Calculated properties

We ran PBEsol on AuAg$_3$ (Pmm2, #25) and found that its bulk modulus is 131 GPa.
We ran MACE-MPA-0 (machine-learned potential) on Cu$_3$Al (Pm$\bar{3}$m, #221) (with the lattice vectors of Ni$_3$Al) and found that its bulk modulus is 225 GPa.
We ran MACE-MPA-0 (machine-learned potential) on CrAuPd$_6$ (P4/mmm, #123) (remark: not the ground state) and found that its bulk modulus is 144 GPa.
When Mg2SnS4 (P-3m1) is calculated with PBEsol, the bulk modulus is 53 GPa.
We ran PET-OMat-S (machine-learned potential) on Ca$_4$Ir$_2$TiPtN$_4$ (Fmmm, #69) and found that its bulk modulus is 110 GPa.
We ran PBEsol on Zr$_6$RuSi$_2$ (P$\bar{6}$2m, #189) (with the lattice vectors of Zr$_6$RuGa$_2$) and found that its bulk modulus is 118 GPa.
We ran PBEsol on FrAg$_2$CuTe$_2$ (C2/m, #12) (with the lattice vectors of FrAg$_2$CuSe$_2$) and found that its bulk modulus is 21 GPa.
When CuHgScTe3 (Cm, No. 8) is calculated with MACE-MPA-0 (machine-learned potential), the bulk modulus is 39 GPa.